MACE-MPA-0 (machine-learned potential) gives SiO2 (P6322) ([1-100] axis strained uniaxially by -2%) a ΔE vs. the undeformed cell of -0.122 meV atom⁻¹ and a uniaxial stress σ (positive in tension) of -1.756 GPa.